r2SCAN gives Co₂CaSi₂ (I4/mmm) (uniaxial [110] strain of +3%) an average transverse strain of -0.638 %.